Computed values

1. AgSr2P in R-3m: LAK energy of formation -0.8 eV per atom
2. Sr6S5Se in C2/m: r²SCAN+D3(BJ)-ATM energy of formation -2.5 eV per atom
3. AuV5 in Cmmm: HSE06 energy of formation -0.1 eV per atom
4. SnNi3Ca2 in R-3m: r2SCAN energy of formation -0.2 eV per atom
5. SrEuPt2Ge6 in Amm2: HSE06 energy of formation -0.7 eV per atom
6. Ba2Ca6Zn3Ag in I4mm: PBEsol energy of formation -0.1 eV per atom
7. AuNa2Br in Fm-3m: PBEsol energy of formation -0.7 eV per atom
8. CsGaSe2 in C2/c: optB88-vdW (remark: doubtful: it includes the strain energy of another functional's geometry) energy of formation -1.0 eV per atom
9. Ga2Ti3Zr3P in P-62m: r²SCAN+SOC energy of formation -0.8 eV per atom
10. InHfS in P4/nmm: PET-OMAD-S (machine-learned potential) energy of formation -0.8 eV per atom
11. In3AlAs2Bi2 in P3m1: PBEsol energy of formation 0.0 eV per atom
12. ZnKAs in P-6m2: PBEsol energy of formation -0.4 eV per atom
13. Ga2ZrSi in P4/mmm: MS-B86bl energy of formation -0.4 eV per atom
14. AlPdPt2 in Fmmm: PBEsol energy of formation -0.7 eV per atom
15. ZrSn4S9Te in P3m1: r2SCAN (remark: doubtful: it includes the strain energy of another functional's geometry) energy of formation -0.7 eV per atom
16. CoFeBaP2 in I-4m2: MACE-MPA-0 (machine-learned potential) energy of formation -0.8 eV per atom
17. InCdTlI5Br in P1: PBEsol energy of formation -0.8 eV per atom
18. K2NiF4-type Ba2RuO4 in I4/mmm: r2SCAN energy of formation -2.3 eV per atom
19. Zn4BeS4Te in R3m: HSE06 energy of formation -0.8 eV per atom
20. WNb4CN4 in P-6m2: r²SCAN-L energy of formation -0.9 eV per atom
21. AuAgY2Sr2Se2Te4 in Amm2: r²SCAN+D3(BJ)-ATM (remark: doubtful: it includes the strain energy of another functional's geometry) energy of formation -1.5 eV per atom
22. ZnRhIrSi in F-43m: r²SCAN+rVV10+SOC energy of formation -0.6 eV per atom
23. InScN2 in R3m: PET-MAD-S 1.6+D3(BJ) (machine-learned potential) energy of formation -1.0 eV per atom
24. AgPdSrBa in Amm2: HSE06 (remark: doubtful: it includes the strain energy of another functional's geometry) energy of formation -0.5 eV per atom
25. Sn2GaMn6Si3 in Cmmm: PBEsol energy of formation -0.1 eV per atom
26. BaPdBi2 in Cmcm: PBEsol energy of formation -0.7 eV per atom
27. Zn2NbZr3 in P4/mmm: r²SCAN-L energy of formation -0.2 eV per atom
28. SnLi2K2Te4 in C222: r²SCAN+D3(BJ)-ATM energy of formation -0.9 eV per atom
29. Ag2HgGeSSe3 in Cm: TM (remark: doubtful: it includes the strain energy of another functional's geometry) energy of formation -0.1 eV per atom
30. CdSn2Pb3Te6 in C2/m: MACE-MPA-0 (machine-learned potential) energy of formation -0.4 eV per atom
31. MnTe2 in P-3m1: r²SCAN+rVV10 energy of formation -0.4 eV per atom [lab value: MnTe2 (Pa-3): formation enthalpy = -30 kcal/mol (298 K)]
32. YNiP in P63/mmc: LDA energy of formation -1.3 eV per atom